* V2Al3Zn3 (C222, no. 21): WC (remark: doubtful: it includes the strain energy of another functional's geometry) ΔE_mix vs. I4/mmm VAl3 and I4/mmm VZn3 -1.943 meV atom⁻¹